With GGA-PBEsol, we obtain for AsMn2SbO6 (R3m) (+1.5% biaxial strain in the (0001) plane) a magnetization M of 0.8 μ_B/atom. With GGA-PBE, we obtain for cubic CdZnV₄O₈ (F4̄3m, cubic) a magnetization M of 0.3 μ_B/atom.